Computed values

| formula | space group | functional | volume [Å³ per atom] |
|---|---|---|---|
| LiAgB2O4 | No. 82 | optB86b-vdW | 8.6 |
| Na2YSbTe4 | No. 10 | r²SCAN | 31.9 |
| MoIr4Al3 | P4/mmm | r²SCAN | 14.0 |
| RbCl2 | No. 139 | r2SCAN+D4 | 34.4 |